DFT results

| Compound | Space group | Theory | V/N [Å³ per atom] |
|---|---|---|---|
| Ga2TaNbO8 | P2 | HSE | 11 |
| Cs2AgPBr6 | Fm-3m | GGA-PBEsol | 30 |
| Mg2Cd5S7 | R3m | GGA-PBEsol | 24 |
| ordered MgTaI0.5Br3.5 | Cm | BEEF-vdW | 29 |
| RbCsMgBrCl3 | I4mm | vdW-DF2 | 33 |
| BaAgIBr2 | C2/m | GGA-PBEsol | 35 |
| NaCaYF6 | P3 | HISS | 12 |
| Ca4IrRh3Ag2 | Cm | GGA-PBEsol | 21 |